When Cu on Al's site in rhombohedral LaAlO3 in R-3c is calculated with DD-RSH-CAM (remark: this charge state isn't settled), the shortest Cu–O bond length, q = +2 is 1.92 angstrom, the Cu off-site displacement, q = +2 is 0.04 angstrom, the shortest Cu–O bond length, q = +1 is 1.92 angstrom, the Cu off-site displacement, q = +1 is 0.03 angstrom, the shortest Cu–O bond length, q = 0 is 1.94 angstrom and the Cu off-site displacement, q = 0 is 0.00 angstrom.